Calculated properties

| compound | system | theory | remark | result |
|---|---|---|---|---|
| trigonal Sb2Te (0001) on top of monoclinic Nb2O5 (100) | - | r²SCAN+rVV10 | this method failed a lab check: work of separation | ideal work of separation (W_sep) 0.33 J/m² |
| P21/c Ag2SiS3(001) on Fm-3m Li3Sb(100) | - | r²SCAN+rVV10 | - | ideal work of separation (W_sep) 1.57 J/m²; shortest distance across the interface 2.50 Å; interface dipole potential step ΔV 1.20 eV |
| CuZn (110) bonded to MgWO4 (010) (wolframite type) | - | r²SCAN+rVV10 | this method failed a lab check: a work of adhesion's change between two substrates | separation work 0.58 J/m²; work of adhesion (capped at twice the metal surface energy) 0.58 J/m²; θ_c 130 ° |
| N in place of C at the interface of Ti3SiC2(0001) on 4H-SiC(0001) | 3.05×10¹⁴ per cm² | DFT-HSE06 | the cell has a built-in field; an idealized interface; the same calculation in r2SCAN failed its lab check on Si and Ge | n-type Schottky barrier height 1.01 eV; SBH for holes 2.12 eV |
| NiGa on InGaAs2(001) | - | DFT-r2SCAN | - | interfacial energy 0.88 J/m² |
| rhombohedral Al2O3 (0001) on top of fcc Rh (111) | - | r²SCAN+rVV10 | this method missed its lab check | bulk static ε_r of the film material along the surface normal 11.2; bulk high-frequency dielectric constant of the film material along the film normal 3.08 |
| orthorhombic CaZrO3 (010) on top of fcc Pt (100) | - | r²SCAN+rVV10 | this method missed its lab check | bulk static ε_r of the film material along the surface normal 49.4; bulk high-frequency dielectric constant of the film material along the film normal 4.23 |
| orthorhombic SrH2 (100)/α-SrBr2 (100) stack | - | r²SCAN+rVV10 with HSE06 band edges | - | valence band offset E_v(SrH2) − E_v(SrBr2) 1.99 eV; conduction band offset E_c(SrH2) − E_c(SrBr2) 0.69 eV |